{"compound": "interface between Si4O5N2 and Si(001)", "system": "Si dangling bond (backed by three Si, a centre of the Pb family) with added O near the interface, 0.9 Å into the Si from interface 1", "method": "HISS", "remark": "one site in one model; shallow levels aren't counted; a lower structure may be missing; the passivant also bonds to other atoms; its rebonding leaves an atom further out short of a bond", "stable charge with the Fermi level at the VBM of Si [e]": 1, "stable charge with the Fermi level at the CBM of Si [e]": -1}
{"compound": "V_Si near the interface of Hf0.5Zr0.5O2 over SiO2 on Si(001)", "system": "7.2 Å into the Si from interface 1, the upper (001) face of Si against SiO2, at a site bonded to 4 Si", "method": "r²SCAN", "remark": "one site in one model; shallow levels aren't counted; a nearby site is lower; a lower state of another sort isn't counted; the defect moves or rebonds away from this site", "stable charge with the Fermi level at the VBM of Si [e]": 1, "stable charge with the Fermi level at the CBM of Si [e]": -2}
{"compound": "H interstitial close to the Si(001)/SiO2 interface", "system": "0.5 Å into the Si from interface 1, bonded to 1 O at charge +1, bonded to 1 Si at charge -1", "method": "HSE06", "remark": "one site in one model; shallow levels aren't counted; its depth differs with its charge", "stable charge with the Fermi level at the VBM of Si [e]": 1, "stable charge with the Fermi level at the CBM of Si [e]": -1}
{"compound": "a Si vacancy near the interface of Al2O3 on Si(001)", "system": "0.4 Å into the Si from interface 2, the lower (001) face of Si against Al2O3, at a site bonded to 2 O + 2 Si", "method": "HISS", "remark": "one site in one model; shallow levels aren't counted; includes a wider rearrangement of the stack; the carrier is trapped on other atoms nearby; its rebonding leaves an atom further out short of a bond", "stable charge with the Fermi level at the VBM of Si [e]": 1, "stable charge with the Fermi level at the CBM of Si [e]": -2}
{"compound": "V_Si near the interface of HfO2 over SiO2 on Si(001)", "system": "3.0 Å into the Si from interface 1, the upper (001) face of Si against SiO2, at a site bonded to 4 Si", "method": "HSE06", "remark": "one site in one model; shallow levels aren't counted; a nearby site is lower; a lower state of another sort isn't counted", "stable charge with the Fermi level at the VBM of Si [e]": 1, "stable charge with the Fermi level at the CBM of Si [e]": -2}
{"compound": "interstitial hydrogen near the interfaces of a ZrO2/SiO2 bilayer dielectric on Si(001)", "system": "4.9 Å into the amorphous ZrO2 from interface 2, the first interface of SiO2 with ZrO2, bonded to 1 O at charge +1, bonded to 3 Zr at charge -1", "method": "HISS", "remark": "one site in one model; shallow levels aren't counted", "stable charge with the Fermi level at the VBM of Si [e]": 1, "stable charge with the Fermi level at the CBM of Si [e]": -1}
{"compound": "3H-decorated Si vacancy near the Si2N2O/Si(001) interface", "system": "3.5 Å into the Si from interface 1", "method": "HSE06", "remark": "one site in one model; shallow levels aren't counted; includes a wider rearrangement of the stack; a broken-symmetry spin state", "stable charge with the Fermi level at the VBM of Si [e]": 2, "stable charge with the Fermi level at the CBM of Si [e]": 0.00}